First-principles data

DFT-PBEsol gives wurtzite magnesium selenide a calculated widest band gap in the vicinity of the Fermi level of 2.517 eV and a calculated E_LUMO − E_HOMO of 2.517 eV. Measurements on MgSe (zinc blende, F-43m) find a band gap of 4.05 eV (300 K).
r2SCAN+D3(BJ)-ATM gives Hf2Sn2S5Se3 [P3m1] a calculated widest band gap in the vicinity of the Fermi level of 0.866 eV and a calculated E_LUMO − E_HOMO of 0.866 eV.
hybrid DFT (HSE06) gives BaHfV2O8 [P-3m1] a calculated widest band gap in the vicinity of the Fermi level of 4.686 eV and a calculated E_LUMO − E_HOMO of 4.686 eV.
DFT-PBEsol predicts that lithium on the mercury site in Rb2HgO2 [I4/mmm] (1 in every 9 substituted) has a calculated widest band gap in the vicinity of the Fermi level of 2.095 eV and a calculated E_LUMO − E_HOMO of 0.000 eV.
DFT (r2SCAN) gives beta-Y2NCl3 a calculated widest band gap in the vicinity of the Fermi level of 2.374 eV and a calculated E_LUMO − E_HOMO of 2.374 eV.
WC gives lanthanum on the yttrium site in YScIn2N4 [P21/m] (1 in every 4 substituted) a calculated widest band gap in the vicinity of the Fermi level of 0.908 eV and a calculated E_LUMO − E_HOMO of 0.908 eV.
hybrid DFT (HSE06) predicts that silicon on the phosphorus site (site 5 of 7) in Ga2Al5P7 [R3m] (1 in every 21 substituted) has a calculated widest band gap in the vicinity of the Fermi level of 1.767 eV and a calculated E_LUMO − E_HOMO of 0.000 eV.
CAM-B3LYP gives bismuth vanadate [C2] a calculated widest band gap in the vicinity of the Fermi level of 7.261 eV and a calculated E_LUMO − E_HOMO of 7.261 eV.
rev-vdW-DF2 predicts that a neutral Xe interstitial in α-Bi2SeO5 [Aem2] (32-atom cell) has a calculated widest band gap in the vicinity of the Fermi level of 2.604 eV and a calculated E_LUMO − E_HOMO of 2.604 eV.
hybrid DFT (HSE06) predicts that manganese on the silicon site in ringwoodite (magnesium orthosilicate) (1 in every 8 substituted) (remark: doubtful) has a calculated widest band gap in the vicinity of the Fermi level of 2.333 eV. Experimentally, undoped Mg2SiO4 (forsterite, Pnma) has an optical gap of 7.5 eV (single crystal, onset of absorption, possibly excitonic, band gap may be higher, optical transmission).
optB88-vdW predicts that lead on the silicon site (site 2 of 2) in kyanite (Al2SiO5) (1 in every 4 substituted) (remark: doubtful) has a calculated widest band gap in the vicinity of the Fermi level of 2.828 eV. When undoped Al2SiO5 (kyanite, P-1) is measured, the band gap is 9.4 eV (300 K, normal-incidence specular reflectance).
DFT (LDA) gives phosphorus on the sulfur site (site 1 of 4) in Ga8TeSe3S4 [Pm] (1 in every 8 substituted) a calculated widest band gap in the vicinity of the Fermi level of 0.551 eV and a calculated E_LUMO − E_HOMO of 0.000 eV.